Calculated properties

Formula & Case & Theory & Remark & Result \\
\hline
gas-phase reaction Co(iPr-amd)2 → Co(iPr-amd)(CH3) + CH3CH(CH3)NC(CH3)NCHCH3 & iPr-amd: N,N'-diisopropylacetamidinate & transition-state theory on ωB97M(2)//PBE0-D3(BJ) with Lindemann falloff & the same calculation in ωB97M-V missed its lab check on main-group rates; the saddle lies below the separated products & log10 k(T, p) in s⁻¹ for T = 300 °C, p = 100 Pa, bath gas N2 -7.3 \\
F-substituted tetragonal MoSi2(110) (one Mo site, 2.3 Å below the Mo/Si-terminated surface) & F displaced from the lattice site after relaxation & RPBE on rescaled rev-vdW-DF2 geometries & the same calculation in rev-vdW-DF2 missed its lab check on pure metals & substitutional formation energy E_f (μ_F from gaseous HF minus 1/2 H2, μ_Mo from bulk solid Mo) 4.41 eV; E_seg (vs. equivalent site 4.6 Å deep, negative when this site is preferred) -0.37 eV \\